compound; system; method; remark; rate coefficient for ionization by electron impact (Maxwell–Boltzmann distribution, k_BT_e = 2 eV) [m³/s]; rate coefficient for ionization by electron impact (Maxwell–Boltzmann distribution, k_BT_e = 3 eV) [m³/s]; rate coefficient for ionization by electron impact (Maxwell–Boltzmann distribution, k_BT_e = 5 eV) [m³/s]; rate coefficient for ionization by electron impact (Maxwell–Boltzmann distribution, k_BT_e = 10 eV) [m³/s]
gaseous Co(CO)(NO)(PH3); name: carbonyl(nitrosyl)(phosphine)cobalt; binary-encounter-Bethe (BEB) theory on Hartree-Fock orbitals with an ωB97M-V threshold; "not checked against measurements; its ionization threshold is unsure; Hartree-Fock's electronic state may differ from DFT's; spin-contaminated"; 4.2e-16; 2.4e-15; 1.4e-14; 7e-14
gaseous SeCl(OiPr); name: chloro(isopropoxo)selenium; binary-encounter-Bethe (BEB) theory on Hartree-Fock orbitals with an ωB97M-V threshold; not checked against measurements; 4.2e-16; 3.1e-15; 2e-14; 1.1e-13
gaseous PbCl3; name: lead trichloride; binary-encounter-Bethe (BEB) theory on Hartree-Fock orbitals with an ωB97M-V threshold; "not checked against measurements; too low, as an outer core shell is left out"; 2.2e-16; 2.2e-15; 1.6e-14; 9e-14
gaseous SnCl4(NHMe2); name: tetrachloro(dimethylamine)tin; binary-encounter-Bethe (BEB) theory on Hartree-Fock orbitals with an ωB97M-V threshold; not checked against measurements; 3.6e-16; 3.6e-15; 2.7e-14; 1.5e-13
gaseous AlMe(NMe2); name: (dimethylamido)(methyl)aluminium; binary-encounter-Bethe (BEB) theory on Hartree-Fock orbitals with an ωB97M-V threshold; not checked against measurements; 9.4e-16; 5e-15; 2.5e-14; 1.1e-13
gaseous CdH; name: cadmium monohydride; binary-encounter-Bethe (BEB) theory on Hartree-Fock orbitals with an ωB97M-V threshold; not checked against measurements; 5.9e-16; 3e-15; 1.3e-14; 4.8e-14
gaseous IrCp2; name: bis(cyclopentadienyl)iridium; binary-encounter-Bethe (BEB) theory on Hartree-Fock orbitals with an ωB97M-V threshold; "not checked against measurements; Hartree-Fock's electronic state may differ from DFT's"; 3.2e-15; 1.3e-14; 5.5e-14; 2.3e-13
gaseous Mo(EtCp)2H2; name: bis(ethylcyclopentadienyl)dihydridomolybdenum; binary-encounter-Bethe (BEB) theory on Hartree-Fock orbitals with an ωB97M-V threshold; "not checked against measurements; Hartree-Fock's electronic state may differ from DFT's"; 2.3e-15; 1.3e-14; 6.4e-14; 2.9e-13
gaseous SeH(SiMe3); name: hydrido(trimethylsilyl)selenium; binary-encounter-Bethe (BEB) theory on Hartree-Fock orbitals with an ωB97M-V threshold; not checked against measurements; 5.7e-16; 4.1e-15; 2.5e-14; 1.2e-13
gaseous Zn(OH)(acac); name: (acetylacetonato)(hydroxo)zinc; binary-encounter-Bethe (BEB) theory on Hartree-Fock orbitals with an ωB97M-V threshold; not checked against measurements; 3e-16; 2.4e-15; 1.7e-14; 9.8e-14
gaseous ZrCp2Me2; name: bis(cyclopentadienyl)dimethylzirconium; binary-encounter-Bethe (BEB) theory on Hartree-Fock orbitals with an ωB97M-V threshold; "not checked against measurements; Hartree-Fock's electronic state may differ from DFT's"; 1.2e-15; 8.3e-15; 4.8e-14; 2.3e-13
gaseous Re(NH2); name: amidorhenium; binary-encounter-Bethe (BEB) theory on Hartree-Fock orbitals with an ωB97M-V threshold; "not checked against measurements; Hartree-Fock's electronic state may differ from DFT's"; 8e-16; 4.2e-15; 1.9e-14; 7.5e-14